Computed values

first-order saddle point on the gas-phase protolysis pathway from RuO(OH)F3 + H2O to RuO(OH)2F2 + HF, singlet-state reaction | ωB97X-D3(BJ) | magnitude of the imaginary wavenumber 589 cm-1 | sum of Hirshfeld atomic charges Σq over the fragment from reactant 1 -0.05 e
activated complex of the gas-phase reaction in which SiH2Cl2 silylates MoF5 to yield Mo(SiHCl2)F4 and HF, S = 1/2 pathway | ωB97X-D3(BJ) | magnitude of the imaginary wavenumber 979 cm-1 | molybdenum–hydrogen interatomic distance for the additional bond joining the reactants 1.93 Å | MBO(Mo–H) for the additional bond between reactants 1 and 2 0.20 | molybdenum–chlorine interatomic distance for the additional bond joining the reactants 2.99 Å | MBO(Mo–Cl) for the additional bond between reactants 1 and 2 0.25 | sum of Hirshfeld atomic charges Σq over the fragment from reactant 1 -0.19 e
transition state for the gas-phase addition reaction MoOCl3 + SiH2Cl2 → Mo(SiH2ClO)Cl4, S = 1/2 pathway | ωB97X-D3(BJ) | magnitude of the imaginary wavenumber 167 cm-1 | sum of Hirshfeld atomic charges Σq over the fragment from reactant 1 0.03 e | total spin population on the atoms of the first reactant 0.98
the transition state of the gas-phase protolysis Co(EtCp)2 + HI → Co(EtCp)I + EtCpH, quartet path; EtCpH: 1-ethylcyclopentadiene | ωB97X-D3(BJ) | magnitude of the imaginary wavenumber 90 cm-1 | sum of Hirshfeld atomic charges Σq over the fragment from reactant 1 0.02 e | total spin population on the atoms of the first reactant 2.97
first-order saddle point on the gas-phase protolysis pathway from SiI(OCH3)3 + HI to SiI2(OCH3)2 + CH3OH, singlet-state reaction | ωB97X-D3(BJ) | magnitude of the imaginary wavenumber 50 cm-1 | sum of Hirshfeld atomic charges Σq over the fragment from reactant 1 0.14 e
saddle point of the gas-phase PtF6 + HN(CH3)2 → Pt(N(CH3)2)F5 + HF protolysis step, on the triplet potential energy surface | ωB97X-D3(BJ) | magnitude of the imaginary wavenumber 242 cm-1 | sum of Hirshfeld atomic charges Σq over the fragment from reactant 1 -0.38 e | total spin population on the atoms of the first reactant 1.06
the transition state of the gas-phase oxidative addition IrCl3 + Si2H6 → Ir(SiH3)2Cl3, triplet path | ωB97X-D3(BJ) | magnitude of the imaginary wavenumber 281 cm-1 | iridium–hydrogen interatomic distance for the additional bond joining the reactants 1.96 Å | MBO(Ir–H) for the additional bond between reactants 1 and 2 0.24 | sum of Hirshfeld atomic charges Σq over the fragment from reactant 1 -0.28 e | total spin population on the atoms of the first reactant 1.66
transition state of the gas-phase ligand exchange Pt(acac)2 + SiH(CH3)3 → PtH(acac) + Si(CH3)3(OC(CH3)(CHC(CH3)(O))), singlet path, step 1 of 2; acac: acetylacetonate | ωB97X-D3(BJ) | magnitude of the imaginary wavenumber 132 cm-1 | platinum–silicon interatomic distance for the additional bond joining the reactants 3.22 Å | MBO(Pt–Si) for the additional bond between reactants 1 and 2 0.14 | sum of Hirshfeld atomic charges Σq over the fragment from reactant 1 -0.04 e